Computed values

* O vacancy at the 180° domain wall on (010) in polar orthorhombic (Pca2₁) HfO2, tetragonal order parameter of equal sign on both sides, polar layers in registry, charge q = +2, defect at (0.25, 0.25, 0.25) referred to the nonpolar parent cell, O site (CN 4), 53 Å² of wall per defect, wall moves by O shifting within its tetrahedral cation cage: r²SCAN on r²SCAN+rVV10 geometries (remark: not checked against measurements; the wall slides freely from some places; uncorrected for its images' field, which can attract the wall) highest overall climb for the wall to pass the defect (easier direction) 1.020 eV, highest overall climb for the wall to pass the defect (harder direction) 1.021 eV
* Sc_Al–Sc_Al complex at the 180° (10-10) DW in wurtzite-phase AlN, IDB* zigzag wall, q = 0, defect sites (0.333, 0.667, 0) and (-0.667, -0.333, 0) in the paraelectric reference cell, 93 Å² of wall per defect, wall kept planar as it moves: r²SCAN on r²SCAN+rVV10 geometries (remark: not checked against measurements) highest overall climb for the wall to pass the defect (easier direction) 3.209 eV, highest overall climb for the wall to pass the defect (harder direction) 3.266 eV, barrier for the same area of wall without the defect 3.110 eV